RuCoNi6Si8 [Pm], Al substituting for Si (site 7 of 8), 1 in 16 by DFT (PBEsol) => DOS within ~0.4 eV of EF 0.286 states/eV per atom
BaBiO3 [P-1, #2], Pb_Bi center (site 2 of 2), substituted fraction x = 1/6 by hybrid DFT (HSE06) (remark: doubtful: the cell isn't fully relaxed) => DOS within ~0.4 eV of EF 0.089 states/eV per atom
Zr5Sb3S [P-31m, #162] by OFR2 => DOS within ~0.4 eV of EF 0.558 states/eV per atom
ordered Hf0.5Ti0.5MoN [Pm, #6], Hf_i⁰ center, 24 atoms/cell by SG4 (remark: doubtful: the average over energy may be far from the value at the Fermi level itself, and can even change the other way) => DOS within ~0.4 eV of EF 0.505 states/eV per atom